Relaxed structures from a DFT study of Sb on Ge's site next to interstitial H in Ge (Fd-3m)

They can include metastable forms and reference structures, such as a clean host or a free molecule. Learned potentials proposed many of the starting structures, and made any amorphous part.

A periodic cell (Ge255HSb), relaxed in HSE06:
257
Lattice="-11.372 11.372 11.372 11.372 -11.372 11.372 11.372 11.372 -11.372" pbc="T T T"
Sb 14.096 8.41 -8.411
Ge 7.101 7.102 -7.102
Ge 9.941 9.967 -7.119
Ge 12.316 6.631 -6.631
Ge 8.528 5.685 -5.685
H 11.391 5.706 -5.706
Ge 5.685 8.531 -5.684
Ge 8.522 11.377 -5.684
Ge 14.277 5.616 -5.616
Ge 11.301 8.592 -5.616
Ge 7.103 4.266 -4.266
Ge 4.264 7.109 -4.264
Ge 7.102 9.952 -4.257
Ge 12.812 4.217 -4.217
Ge 9.902 7.127 -4.217
Ge 8.531 2.846 -2.846
Ge 14.217 2.802 -2.801
Ge 5.683 5.687 -2.841
Ge 11.37 5.685 -2.843
Ge 2.842 8.529 -2.843
Ge 8.487 8.532 -2.801
Ge 14.21 8.525 -2.838
Ge 5.681 11.375 -2.843
Ge 7.11 1.425 -1.425
Ge 12.792 1.394 -1.394
Ge 18.477 1.421 -1.421
Ge 4.261 4.268 -1.423
Ge 9.951 4.266 -1.418
Ge 15.637 4.258 -1.417
Ge 1.42 7.108 -1.422
Ge 7.079 7.107 -1.394
Ge 12.787 7.102 -1.416
Ge 4.262 9.952 -1.42
Ge 9.942 9.952 -1.417
Ge 7.106 12.792 -1.421
Ge 4.269 15.629 -1.433
Ge 2.859 0.031 -0.031
Ge 8.536 0.005 -0.005
Ge 14.216 -0.017 0.017
Ge 19.898 0 0
Ge 11.372 2.841 0.002
Ge 17.061 2.843 0.005
Ge 5.69 2.851 -0.005
Ge 2.841 5.688 0.001
Ge 8.526 5.687 0.003
Ge 14.216 5.684 0
Ge 0 8.528 0.001
Ge 5.668 8.531 0.017
Ge 11.369 8.531 0
Ge 2.841 11.372 0.001
Ge 8.528 11.376 0.005
Ge 5.685 14.213 0
Ge 2.85 17.052 -0.019
Ge 1.399 -1.357 1.357
Ge 7.121 -1.417 1.417
Ge 12.793 -1.432 1.433
Ge 18.479 -1.423 1.423
Ge 4.268 1.436 1.417
Ge 9.953 1.423 1.424
Ge 15.637 1.42 1.423
Ge 1.419 4.268 1.42
Ge 7.108 4.268 1.424
Ge 12.794 4.264 1.421
Ge -1.421 7.108 1.423
Ge 4.253 7.108 1.433
Ge 9.949 7.109 1.421
Ge 15.635 7.107 1.421
Ge 12.792 9.95 1.421
Ge 1.42 9.951 1.422
Ge 7.105 9.952 1.423
Ge 4.262 12.794 1.423
Ge 1.433 15.628 1.405
Ge 8.535 -2.842 2.842
Ge 14.216 -2.849 2.849
Ge 19.895 -2.847 2.847
Ge -0.007 0.019 2.835
Ge 5.716 0.031 2.826
Ge 11.373 0 2.844
Ge 17.057 -0.001 2.844
Ge -2.848 2.846 2.847
Ge 2.843 2.85 2.842
Ge 14.214 2.843 2.843
Ge 8.537 2.852 2.843
Ge -0.001 5.687 2.844
Ge 5.685 5.688 2.844
Ge 11.372 5.687 2.841
Ge -2.844 8.529 2.843
Ge 2.836 8.531 2.849
Ge 8.528 8.529 2.843
Ge 14.208 8.523 2.842
Ge -0.003 11.372 2.841
Ge 5.684 11.372 2.844
Ge 2.838 14.21 2.847
Ge -0.071 16.988 2.78
Ge -1.47 15.589 4.245
Ge 7.113 -4.262 4.262
Ge 12.793 -4.267 4.267
Ge 4.328 -1.357 4.286
Ge 9.953 -1.42 4.266
Ge 15.636 -1.422 4.266
Ge 1.423 1.428 4.262
Ge 7.123 1.438 4.267
Ge 12.793 1.422 4.265
Ge 18.474 1.424 4.267
Ge -1.422 4.265 4.264
Ge 4.265 4.268 4.266
Ge 9.955 4.27 4.265
Ge 15.634 4.266 4.264
Ge -4.265 7.107 4.264
Ge 1.418 7.108 4.267
Ge 7.107 7.108 4.265
Ge 12.79 7.105 4.264
Ge 9.951 9.949 4.264
Ge -1.423 9.951 4.263
Ge 4.263 9.951 4.266
Ge 1.415 12.788 4.27
Ge 7.109 12.789 4.267
Ge 4.28 15.628 4.252
Ge 8.529 -5.686 5.687
Ge 14.216 -5.685 5.685
Ge 5.704 -2.835 5.692
Ge 11.372 -2.844 5.686
Ge 2.85 0.019 5.692
Ge 8.533 0.004 5.687
Ge 14.213 -0.001 5.685
Ge -0.001 2.844 5.687
Ge 5.689 2.848 5.687
Ge 11.373 2.845 5.686
Ge 17.054 2.845 5.687
Ge -2.842 5.687 5.685
Ge 2.841 5.687 5.686
Ge 8.53 5.688 5.686
Ge 14.213 5.686 5.685
Ge 0.001 8.531 5.685
Ge 5.684 8.528 5.685
Ge 11.371 8.528 5.685
Ge -2.846 11.37 5.685
Ge 2.844 11.372 5.688
Ge 8.53 11.369 5.687
Ge -0.002 14.215 5.687
Ge 5.69 14.209 5.688
Ge 7.107 -7.107 7.108
Ge 12.792 -7.102 7.102
Ge 4.28 -4.252 7.116
Ge 9.95 -4.264 7.107
Ge 1.433 -1.405 7.116
Ge 7.118 -1.416 7.115
Ge 12.793 -1.423 7.107
Ge -1.422 1.422 7.108
Ge 4.269 1.433 7.116
Ge 9.953 1.424 7.108
Ge 15.632 1.422 7.106
Ge -4.263 4.264 7.104
Ge 1.421 4.265 7.107
Ge 7.109 4.268 7.108
Ge 12.793 4.265 7.107
Ge -1.417 7.107 7.102
Ge 4.262 7.108 7.107
Ge 9.95 7.108 7.107
Ge -4.264 9.948 7.104
Ge 7.107 9.947 7.106
Ge 1.422 9.951 7.108
Ge -1.421 12.79 7.106
Ge 4.265 12.789 7.115
Ge 8.528 -8.529 8.529
Ge 14.214 -8.52 8.52
Ge 5.69 -5.688 8.535
Ge 11.372 -5.684 8.527
Ge 8.531 -2.847 8.533
Ge -0.003 0.005 8.535
Ge 5.685 0 8.531
Ge 11.371 -0.003 8.527
Ge -2.844 2.843 8.529
Ge 2.838 2.846 8.533
Ge 8.528 2.843 8.529
Ge 14.211 2.839 8.526
Ge -5.683 5.685 8.524
Ge 0.001 5.687 8.527
Ge 5.682 5.686 8.527
Ge 11.371 5.686 8.528
Ge -2.834 8.529 8.52
Ge 2.842 8.529 8.529
Ge 8.524 8.525 8.526
Ge -5.682 11.377 8.521
Ge 0 11.37 8.531
Ge 5.689 11.368 8.529
Ge 12.79 -9.934 9.934
Ge 9.949 -7.104 9.948
Ge 12.79 1.417 9.948
Ge -1.419 4.264 9.948
Ge -4.249 7.105 9.934
Ge 7.102 7.105 9.948
Ge 12.795 7.11 9.944
Ge -1.419 9.948 9.949
Ge -7.104 9.955 9.936
Ge 9.942 9.956 9.939
Ge 7.109 -4.267 9.956
Ge 4.262 -1.423 9.95
Ge 9.951 -1.425 9.95
Ge 1.418 1.424 9.956
Ge 7.106 1.421 9.952
Ge 4.26 4.266 9.951
Ge 9.95 4.265 9.95
Ge 1.421 7.107 9.95
Ge 4.265 9.949 9.952
Ge -5.656 8.546 11.341
Ge 11.37 -8.524 11.368
Ge 8.53 -5.686 11.376
Ge 5.684 -2.844 11.372
Ge 2.841 -0.001 11.372
Ge 8.528 -0.004 11.369
Ge -0.001 2.845 11.376
Ge 5.681 2.843 11.369
Ge 11.369 2.837 11.367
Ge -2.839 5.685 11.368
Ge 2.842 5.687 11.373
Ge 8.522 5.684 11.367
Ge 0.001 8.528 11.372
Ge 5.685 8.528 11.373
Ge 11.365 8.537 11.353
Ge -7.044 7.086 12.729
Ge 9.942 -9.939 12.788
Ge 7.107 -7.106 12.797
Ge 7.105 -1.423 12.793
Ge -1.421 1.422 12.797
Ge 4.262 1.42 12.793
Ge 9.943 1.417 12.792
Ge -4.254 4.257 12.788
Ge 1.421 4.266 12.795
Ge 7.102 4.257 12.792
Ge -1.419 7.106 12.792
Ge 4.264 7.107 12.794
Ge 9.941 7.12 12.777
Ge 5.684 -5.685 14.216
Ge 0 -0.001 14.216
Ge 5.668 -0.017 14.213
Ge -2.841 2.839 14.219
Ge 2.842 2.843 14.215
Ge 8.487 2.802 14.213
Ge -5.668 5.68 14.207
Ge 0 5.686 14.216
Ge 5.685 5.684 14.213
Ge 4.253 -1.432 15.636
Ge 1.42 1.422 15.636
Ge 7.079 1.394 15.637
Ge -1.422 4.265 15.636
Ge 4.264 4.264 15.635
Ge 5.685 -2.844 17.056
Ge 2.841 0 17.056
Ge 0 2.845 17.057
Ge 5.683 2.841 17.057
Ge 4.265 -4.266 18.476
Ge 1.419 -1.42 18.476
Ge -1.423 1.424 18.476
Ge 4.261 1.423 18.476
Ge 2.843 -2.842 19.894
Ge -0.002 0.004 19.896

A periodic cell (Ge255HSb), relaxed in r2SCAN:
257
Lattice="-11.3521 11.3521 11.3521 11.3521 -11.3521 11.3521 11.3521 11.3521 -11.3521" pbc="T T T"
Ge 8.509 8.51 -8.51
Sb 14.071 8.396 -8.396
Ge 7.09 7.09 -7.09
Ge 9.924 9.95 -7.106
Ge 12.305 6.629 -6.629
Ge 8.511 5.674 -5.674
H 11.384 5.709 -5.708
Ge 5.675 8.517 -5.674
Ge 8.508 11.358 -5.674
Ge 14.252 5.604 -5.604
Ge 11.28 8.577 -5.604
Ge 7.09 4.258 -4.258
Ge 4.257 7.097 -4.256
Ge 7.09 9.935 -4.25
Ge 12.791 4.206 -4.206
Ge 9.882 7.115 -4.206
Ge 8.517 2.841 -2.841
Ge 14.193 2.795 -2.795
Ge 5.673 5.677 -2.835
Ge 11.35 5.674 -2.836
Ge 2.838 8.515 -2.838
Ge 8.47 8.518 -2.795
Ge 14.186 8.51 -2.834
Ge 5.671 11.356 -2.838
Ge 7.098 1.423 -1.422
Ge 12.771 1.391 -1.391
Ge 18.445 1.419 -1.419
Ge 4.254 4.26 -1.42
Ge 9.934 4.258 -1.415
Ge 15.611 4.25 -1.414
Ge 1.418 7.096 -1.42
Ge 7.067 7.095 -1.391
Ge 12.765 7.09 -1.414
Ge 4.255 9.934 -1.417
Ge 9.926 9.935 -1.414
Ge 7.095 12.77 -1.419
Ge 4.263 15.6 -1.432
Ge 2.854 0.033 -0.032
Ge 8.522 0.005 -0.005
Ge 14.192 -0.018 0.018
Ge 19.864 0.001 0
Ge 5.681 2.846 -0.005
Ge 11.353 2.836 0.003
Ge 17.032 2.839 0.005
Ge 2.836 5.678 0
Ge 8.511 5.677 0.003
Ge 14.192 5.674 0
Ge 0.001 8.514 0.001
Ge 5.658 8.516 0.018
Ge 11.35 8.517 0
Ge 2.836 11.353 0.001
Ge 8.514 11.356 0.005
Ge 5.676 14.188 0
Ge 2.846 17.021 -0.021
Ge 1.393 -1.351 1.351
Ge 7.109 -1.414 1.414
Ge 12.772 -1.43 1.43
Ge 18.448 -1.42 1.42
Ge 4.261 1.434 1.414
Ge 9.936 1.421 1.422
Ge 15.61 1.418 1.421
Ge 1.417 4.26 1.417
Ge 7.096 4.26 1.422
Ge 12.772 4.257 1.419
Ge -1.418 7.096 1.42
Ge 4.245 7.096 1.43
Ge 9.932 7.097 1.419
Ge 1.418 9.933 1.42
Ge 7.093 9.934 1.421
Ge 4.255 12.772 1.42
Ge 1.43 15.601 1.402
Ge 8.521 -2.837 2.837
Ge 14.191 -2.844 2.844
Ge -0.008 0.021 2.829
Ge 5.708 0.033 2.821
Ge 11.354 0 2.839
Ge 17.028 -0.001 2.839
Ge -2.843 2.842 2.842
Ge 2.839 2.845 2.837
Ge 8.524 2.848 2.838
Ge 14.19 2.838 2.838
Ge 0 5.677 2.839
Ge 5.675 5.678 2.839
Ge 11.353 5.678 2.836
Ge -2.839 8.514 2.838
Ge 2.831 8.516 2.844
Ge 8.513 8.515 2.838
Ge 14.184 8.508 2.836
Ge -0.002 11.352 2.836
Ge 5.675 11.353 2.839
Ge 2.834 14.186 2.842
Ge -0.072 16.956 2.776
Ge -1.47 15.558 4.237
Ge 4.274 15.601 4.246
Ge 7.101 -4.254 4.255
Ge 12.771 -4.259 4.259
Ge 4.324 -1.351 4.282
Ge 9.936 -1.417 4.259
Ge 15.609 -1.42 4.258
Ge 1.421 1.425 4.255
Ge 7.112 1.436 4.26
Ge 12.772 1.42 4.257
Ge 18.441 1.422 4.26
Ge -1.419 4.257 4.256
Ge 4.258 4.26 4.259
Ge 9.939 4.263 4.257
Ge 15.608 4.259 4.256
Ge -4.257 7.095 4.256
Ge 1.416 7.096 4.259
Ge 7.095 7.096 4.257
Ge 12.769 7.093 4.257
Ge -1.42 9.933 4.256
Ge 4.256 9.933 4.258
Ge 9.934 9.932 4.256
Ge 1.413 12.766 4.263
Ge 7.097 12.766 4.26
Ge 8.515 -5.676 5.677
Ge 14.192 -5.674 5.674
Ge 5.696 -2.829 5.683
Ge 11.353 -2.839 5.676
Ge 2.846 0.021 5.683
Ge 8.519 0.004 5.677
Ge 14.189 -0.001 5.674
Ge -0.001 2.84 5.677
Ge 5.68 2.844 5.677
Ge 11.353 2.84 5.675
Ge 17.024 2.841 5.676
Ge -2.836 5.677 5.674
Ge 2.837 5.677 5.676
Ge 8.516 5.678 5.675
Ge 14.189 5.676 5.675
Ge 0.001 8.516 5.674
Ge 5.675 8.514 5.674
Ge 11.352 8.514 5.675
Ge -2.841 11.349 5.675
Ge 8.516 11.349 5.676
Ge 2.84 11.352 5.678
Ge -0.002 14.188 5.678
Ge 5.681 14.184 5.678
Ge 7.095 -7.095 7.095
Ge 12.771 -7.089 7.089
Ge 9.933 -4.256 7.094
Ge 4.274 -4.246 7.103
Ge 1.43 -1.402 7.103
Ge 7.108 -1.413 7.104
Ge 12.772 -1.42 7.094
Ge -1.419 1.42 7.095
Ge 4.263 1.432 7.104
Ge 9.936 1.422 7.096
Ge 15.605 1.419 7.093
Ge -4.255 4.256 7.092
Ge 1.419 4.257 7.094
Ge 7.097 4.261 7.096
Ge 12.771 4.258 7.095
Ge -7.094 7.094 7.092
Ge -1.413 7.095 7.089
Ge 4.255 7.096 7.094
Ge 9.933 7.096 7.095
Ge -4.256 9.931 7.092
Ge 1.42 9.933 7.096
Ge 7.095 9.93 7.093
Ge -1.418 12.767 7.094
Ge 4.259 12.766 7.102
Ge 8.514 -8.514 8.515
Ge 14.19 -8.504 8.504
Ge 5.681 -5.678 8.52
Ge 11.352 -5.674 8.512
Ge 8.518 -2.842 8.519
Ge -0.002 0.006 8.52
Ge 5.676 0.001 8.516
Ge 11.351 -0.003 8.512
Ge -2.839 2.838 8.515
Ge 2.834 2.842 8.519
Ge 8.513 2.838 8.514
Ge 14.186 2.833 8.51
Ge -5.673 5.675 8.508
Ge 0.001 5.677 8.512
Ge 5.672 5.676 8.512
Ge 11.351 5.676 8.513
Ge -2.828 8.514 8.504
Ge 2.838 8.514 8.514
Ge 8.509 8.511 8.51
Ge 0.001 11.349 8.517
Ge 5.679 11.348 8.514
Ge -5.671 11.357 8.506
Ge 12.768 -9.916 9.916
Ge 9.932 -7.091 9.93
Ge 7.097 -4.259 9.938
Ge 4.255 -1.42 9.932
Ge 9.935 -1.422 9.933
Ge 1.416 1.422 9.938
Ge 7.095 1.419 9.934
Ge 12.768 1.414 9.931
Ge -1.416 4.256 9.93
Ge 4.253 4.259 9.933
Ge 9.933 4.257 9.932
Ge -4.24 7.093 9.916
Ge 1.419 7.095 9.933
Ge 7.089 7.093 9.931
Ge 12.773 7.098 9.927
Ge -7.091 9.938 9.919
Ge -1.416 9.931 9.932
Ge 4.258 9.931 9.935
Ge 9.924 9.939 9.92
Ge 11.351 -8.508 11.348
Ge 8.514 -0.005 11.348
Ge 5.671 2.839 11.348
Ge 11.35 2.832 11.347
Ge -2.833 5.675 11.348
Ge 8.508 5.674 11.347
Ge -5.644 8.531 11.32
Ge 11.344 8.523 11.331
Ge 8.516 -5.676 11.356
Ge 5.675 -2.839 11.352
Ge 2.836 -0.001 11.352
Ge -0.001 2.841 11.356
Ge 2.837 5.678 11.353
Ge 0.002 8.513 11.353
Ge 5.676 8.513 11.353
Ge -7.028 7.07 12.703
Ge 9.924 -9.92 12.765
Ge 7.095 -7.093 12.775
Ge 4.256 -4.258 12.771
Ge 1.418 -1.42 12.771
Ge 7.093 -1.421 12.77
Ge -1.417 1.419 12.775
Ge 4.255 1.418 12.77
Ge 9.926 1.414 12.769
Ge -4.245 4.248 12.765
Ge 1.419 4.259 12.772
Ge 7.09 4.25 12.769
Ge -1.416 7.094 12.77
Ge 4.257 7.094 12.772
Ge 9.924 7.106 12.754
Ge 5.675 -5.674 14.191
Ge 0.001 -0.001 14.191
Ge 5.658 -0.018 14.188
Ge -2.834 2.833 14.194
Ge 2.838 2.838 14.19
Ge 8.471 2.795 14.186
Ge -5.656 5.669 14.182
Ge 0.001 5.676 14.191
Ge 5.675 5.674 14.188
Ge 4.245 -1.43 15.608
Ge 1.418 1.42 15.608
Ge 7.067 1.391 15.609
Ge -1.419 4.258 15.608
Ge 4.257 4.256 15.608
Ge 5.675 -2.839 17.026
Ge 2.836 0 17.026
Ge 0 2.84 17.026
Ge 5.673 2.836 17.027
Ge 1.417 -1.417 18.444
Ge -1.42 1.422 18.444
Ge 4.254 1.421 18.444
Ge 2.839 -2.837 19.859
Ge -0.001 0.004 19.86
